Q: What does r²SCAN give for sodium barium palladium fluoride (NaBaPdF6) (C2)?
A: The electron effective mass along [101] is 5.5 mₑ.

Task: estimate the r²SCAN result for AlNb3(AsO4)6 (R3).
Answer: me* in the ab plane 6.5 mₑ and electron effective mass along c 9.1 mₑ

Q: What does r2SCAN+rVV10 give for zirconium tin selenide (ZrSnSe4) (Imm2)?
A: The conduction-band effective mass along b is 0.15 mₑ and the me*[100] is 1.6 mₑ.

Q: What does r²SCAN give for AgPbCuO4 (Imma)?
A: The me*[100] is 1.1 mₑ, the conduction-band effective mass along b is 1.9 mₑ and the electron effective mass along c is 5.1 mₑ.

Q: What does r2SCAN+rVV10 give for GeSbF5 (P1)?
A: The electron mass 16° off the [110] direction is 1.1 mₑ, the electron mass 12° off the [1−11] direction is 1.9 mₑ and the electron mass 17° off the [011] direction is 14 mₑ.

Task: estimate the r2SCAN+rVV10 result for C14H12CoN8 (P-1).
Answer: electron effective mass in a direction tilted 8 degrees from the a axis 5.1 mₑ and electron effective mass at 9° from the b axis 30 mₑ

Task: estimate the r²SCAN result for magnesium scandium aluminum oxide (MgScAlO4) (R3m).
Answer: me* in the ab plane 1.8 mₑ

Task: estimate the r²SCAN result for indium oxide fluoride (Fddd).
Answer: conduction-band effective mass along b 0.26 mₑ, me*[100] 0.27 mₑ and electron effective mass along c 0.28 mₑ

Task: estimate the r²SCAN result for Ba2HfO4 (I4/mmm).
Answer: me* in the ab plane 0.49 mₑ and electron effective mass along c 0.78 mₑ

Q: What does r2SCAN+rVV10 give for silver indium aluminum selenide (Ag2InAlSe4) (I-4)?
A: The me* in the ab plane is 0.14 mₑ and the electron effective mass along c is 0.13 mₑ.

Task: estimate the r²SCAN result for calcium hafnium oxide (P4/mbm).
Answer: me* in the ab plane 0.73 mₑ and electron effective mass along c 0.38 mₑ

Task: estimate the r2SCAN+rVV10 result for K2NaErBr6 (P21/c).
Answer: conduction-band effective mass along b 5.0 mₑ, electron mass 4° off the c-axis 8.7 mₑ and me* at 4° from the (100) plane normal 10 mₑ

Q: What does r2SCAN+rVV10 give for ZnC2H6 (P2_1/c)?
A: The me* at 11° from the (100) plane normal is 0.46 mₑ, the conduction-band effective mass along b is 2.0 mₑ and the electron mass 11° off the c-axis is 2.4 mₑ.

Q: What does r²SCAN give for Mg7SiN6 (Ibam)?
A: The electron effective mass along c is 0.26 mₑ, the me*[100] is 0.30 mₑ and the conduction-band effective mass along b is 0.30 mₑ.

Task: estimate the r²SCAN result for TiTmO3Cl (C2/m).
Answer: conduction-band effective mass along b 2.1 mₑ and electron effective mass in a direction tilted 6 degrees from the a axis 29 mₑ

Q: What does r2SCAN+U give for lithium vanadium oxyfluoride (C2/m)?
A: The me*[100] is 2.6 mₑ, the conduction-band effective mass along b is 3.7 mₑ and the electron effective mass along c is 50 mₑ.